r2SCAN with spin–orbit coupling gives hexagonal YPdAl [#189] (r2SCAN-optimized geometry) a ρλ along the a axis at constant λ of 19.6 ×10⁻¹⁶ Ω m², a ρλ along the c axis at constant λ of 8.11 ×10⁻¹⁶ Ω m² and a ρλ (constant λ, from direction-averaged σ) of 13.3 ×10⁻¹⁶ Ω m².